Q: What does GGA-PBEsol give for N_Ga^{×} in SrCuGaN (P4/nmm, #129) (32-atom cell, from the pure elements)?
A: The formation energy E_f is 1.62 eV.

Task: estimate the PET-OMat-S (machine-learned potential) result for Mo_Cr^{×} in MoCr2 (Fd-3m, #227) (24-atom cell, Mo-rich).
Answer: formation energy E_f 0.67 eV